formula & space group & functional & remark & magnetic moment [μB per atom] \\
\hline
Ag8BiTe6 & R-3 & r2SCAN+rVV10 & - & 0.00 \\
Nb$_4$AlGeC$_2$ & P$\bar{6}$m2, No. 187 & DFT-r2SCAN & - & 0.00 \\
Sr2CdO3 & Immm & DFT-r2SCAN & - & 0.00 \\
Sr$_{19}$In$_9$N$_9$ & C2/m, No. 12 & r2SCAN+rVV10 & the magnetic order is undecided & 0.01 \\
RbTiSe$_2$ & C2/c, No. 15 & r2SCAN+rVV10 & the magnetic order is undecided & 0.00 \\
Y2FeC4 & Ibam & DFT-r2SCAN & - & 0.00 \\
In2TeS2 & Cc & r2SCAN+rVV10 & - & 0.00 \\
Zr$_6$C$_3$O$_2$ & C2/m, No. 12 & DFT-r2SCAN & - & 0.00 \\
Mo$_2$Al & P$\bar{3}$m1, No. 164 & DFT-r2SCAN & - & 0.00 \\
TiW$_2$ & P$\bar{3}$m1, No. 164 & DFT-r2SCAN & the magnetic order is undecided & 0.00 \\
BaLaAuS$_3$ & Pnma, No. 62 & DFT-r2SCAN & - & 0.00 \\
La$_2$BiCuS$_5$ & Pnma, No. 62 & DFT-r2SCAN & - & 0.00 \\
Sc$_{16}$Cu$_{32}$Ga$_{15}$Ge & Im$\bar{3}$m, No. 229 & DFT-r2SCAN & - & 0.00 \\
Hf$_4$BN$_2$ & R$\bar{3}$m, No. 166 & DFT-PBEsol & - & 0.00 \\
BaMn2P2 & I4/mmm & DFT-r2SCAN & - & 0.00 \\
tetratin triphosphide (Sn$_4$P$_3$) & R$\bar{3}$m, No. 166 & DFT-PBEsol & - & 0.00 \\
LaAuO$_2$ & P6$_3$/mmc, No. 194 & DFT-HSE06 & - & 0.00 \\
johnbaumite (Ca$_5$(AsO$_4$)$_3$(OH)) & P6$_3$, No. 173 & DFT-r2SCAN & - & 0.00 \\
BiNi2SbO6 & P-1 & r2SCAN+U+rVV10 & - & 0.00 \\
Eu$_7$Er$_8$NbTe$_{16}$ & R$\bar{3}$m, No. 166 & r2SCAN+rVV10 & 4f moments left out; the magnetic order is undecided & 0.28 \\
lithium zinc phosphide (LiZnP) & F$\bar{4}$3m, No. 216 & DFT-HSE06 & - & 0.00 \\
gamma′-gallium selenide & R$\bar{3}$m, No. 166 & r2SCAN+rVV10 & - & 0.00 \\
Sr$_{24}$ZnIr$_7$O$_{48}$ & P$\bar{1}$, No. 2 & DFT-r2SCAN & the magnetic order is undecided & 0.06 \\
K2NiF4-type calcium orthogermanate & I4/mmm, No. 139 & DFT-HSE06 & - & 0.00 \\